Calculated properties

compound	case	functional	remark	result
bare W(110)	reaction Hf(MeCp)2Me2 → C14H19Hf* + H* (by C-H scission; Hf(MeCp)2Me2 = dimethylbis(methylcyclopentadienyl)hafnium) at a full inhibitor layer of aniline (bound by aniline → C6H6N* + ½ H2; 2.0 per nm²), 1.48 nm² cell	r²SCAN+rVV10	an unconfirmed saddle	Bader charge of the reacting C atom at the transition state -0.76 e; Bader charge of the reacting H atom at the transition state -0.12 e
AbA-BcB-CaC-BcB stacked 4L WS2	sites labeled bottom to top, uppercase for anions and lowercase for cations	r²SCAN+rVV10	-	separation of the closest atomic planes of layers 1 and 2 (numbered bottom to top) 3.130 angstrom; separation of the closest atomic planes of layers 2 and 3 (numbered bottom to top) 3.122 angstrom; separation of the closest atomic planes of layers 3 and 4 (numbered bottom to top) 3.130 angstrom
clean (001) surface of C54-TiSi2	reaction MoCl5 → MoCl4* + Cl* at a full inhibitor layer of pyridine (bound by pyridine → C5H4N* + H*; 3.8 per nm²), less one molecule per cell,, supercell area 1.57 nm², p_gas = 10 Pa	transition-state theory on optB88-vdW//r²SCAN+rVV10	not checked against measurements; other bonds change too; the inhibitors move aside, over an unknown barrier; the slab has a lower form; with estimated vibrations	log10 of the net turnover frequency in s⁻¹ at 250 °C, neglecting competing reactions 4.1; log10 of the net turnover frequency in s⁻¹ at 400 °C, neglecting competing reactions 4.1; log10 of the net turnover frequency in s⁻¹ at 550 °C, neglecting competing reactions 4.0
Σ5 (740)/(810)[001] asymmetric tilt grain boundary in fcc Cu	-	r²SCAN + Landauer transport	this method missed its lab check	area-specific resistance 0.196 fΩ m²; mean electron reflection probability for incidence from the (740) grain 19.7 %; mean electron reflection probability for incidence from the (810) grain 16.8 %; Landauer conductance per unit area 0.9315 ×10¹⁵ S/m²
Cl_Ta in ε-TaN(10-11) (N termination, site depth 3.7 Å)	structural relaxation displaces chlorine from the site	rev-vdW-DF2	metastable, as a structure with a displaced host atom lies over 1 eV lower	h_Cl above the clean-surface top atomic plane -4.24 angstrom; displacement Δr of Cl from its nominal lattice site 1.42 angstrom; shortest Cl–Ta distance 2.29 angstrom; shortest Cl–N distance 2.34 angstrom; net Bader charge of Cl -0.47 e; max. host atom displacement 0.34 angstrom
bare Rh(111)	F atom (bonded to Mo; F-Mo 1.87 Å) of intact adsorbed MoF6, coverage 1.01 per nm²	r²SCAN on r²SCAN+rVV10 geometries	a charge-transfer final state, so the main line may lie higher	q_Bader(F) with the core hole (hole charge included) 0.03 e; adsorbate's uptake of Bader electrons in response to core ionisation (overstates the charge transfer) 0.85
initially bare wurtzite ZnO(10-10), after replacing 3.0 O per nm² by 2 Cl each	1.34 nm² cell	HSE06//r²SCAN+rVV10	a rebuilt layer, which a real surface needn't reach	vacuum level shift relative to the unmodified surface, referenced to the electrostatic potential deep in the slab 0.54 eV
reaction Ti(CH3CH(CH3)O)4(NH)* → Ti(CH3CH(CH3)O)3(NH)* + CH3CH(CH3)O* on N/Ti-terminated TiN(100)	-	optB88-vdW//rev-vdW-DF2	the same calculation in rev-vdW-DF2 missed its lab check	activation energy (Ea) relative to the adsorbed reactant state 1.00 eV